With HSE03, we obtain for Zr3Pd5AuAl3 intermetallic in Imm2 a mean atomic volume of 16.8 Å³/atom.
With DFT (PBEsol), we obtain for Zr2AuZn intermetallic in Pmmm a mean atomic volume of 18.4 Å³/atom.
Calculations on Hg3AsClI2 in Pm with DFT (PBEsol) yield a mean atomic volume of 32.4 Å³/atom.
With r2SCAN-L, we obtain for magnesium selenide (MgSe) in R3m a mean atomic volume of 25.9 Å³/atom.
Calculations on the lanthanum niobium germanide LaNbGe in P4/nmm with HSE06 hybrid DFT yield a mean atomic volume of 23.5 Å³/atom.
Calculations on the barium manganese antimonide BaMnSb in P4/nmm with HSE06 hybrid DFT (remark: not the ground state) yield a mean atomic volume of 30.7 Å³/atom.
With GFN1-xTB (tight binding), we obtain for ordered InP0.5As0.5 in P2_1/m a mean atomic volume of 28.0 Å³/atom.
Calculations on VRu2Hg intermetallic in Fm-3m (P = 10 GPa) with PET-MAD-S 1.6 (machine-learned potential) yield a mean atomic volume of 14.4 Å³/atom.
With GFN1-xTB (tight binding), we obtain for Ge3Si2 in I41/amd a mean atomic volume of 23.3 Å³/atom.
With PET-OMat-S (machine-learned potential), we obtain for the tantalum copper silicide TaCuSi2 in P4/nmm a mean atomic volume of 14.3 Å³/atom.
With CHGNet 0.3.0 (machine-learned potential), we obtain for Na3TeF in Pm-3m (P = 2 GPa) a mean atomic volume of 19.3 Å³/atom.
Calculations on NiCu2 intermetallic in I4/mmm with AM05 yield a mean atomic volume of 10.9 Å³/atom.
With DFT (PBEsol), we obtain for the rubidium lithium bismuth antimonide Rb4Li2BiSb in Amm2 (-1.5% strain applied along the [001] axis) a mean atomic volume of 38.9 Å³/atom.
Calculations on the lead cadmium sulfide PbCd3S4 in Cm with r2SCAN meta-GGA yield a mean atomic volume of 26.1 Å³/atom.
Calculations on the rubidium chromium fluoride RbCrF6 in R-3 with r2SCAN meta-GGA yield a mean atomic volume of 14.9 Å³/atom.
With r2SCAN meta-GGA, we obtain for Ca2Zn2GeSn in P-6m2 a mean atomic volume of 23.4 Å³/atom.